the rubidium thallium selenide RbTlSe2 (space group I-42d) was studied in HSE06 hybrid DFT, where its calculated least direct gap equals 1.21 eV.
C6H3O2NCl2 (space group P21/m) was studied in r²SCAN+D4, where its energy of formation equals -0.1 eV/atom.
Within r2SCAN meta-GGA, Cu3O4 (space group I41/amd) is found to have a net moment of 0.4 μB/atom.
the cesium potassium rhodium oxide Cs2K2RhO4 (space group C2/m) was studied in r2SCAN meta-GGA, where its density equals 4.37 g/cm³, its energy above competing phases equals 5 meV/atom and its cohesive energy equals 3.51 eV/atom.
Within r²SCAN+rVV10, AgHg4O4Cl (space group C2/c) is found to have a net moment of 0.0 μB/atom.
Within HSE06 hybrid DFT, BaMg3Te4 (space group I-42m) is found to have a calculated least direct gap of 1.95 eV.
β-erbium disilicate was studied in DFT (PBE) (remark: 4f moments left out), where its net moment equals 0.0 μB/atom.
the thorium silicide Th7Si3 (space group P63mc) was studied in r2SCAN meta-GGA, where its net moment equals 0.0 μB/atom.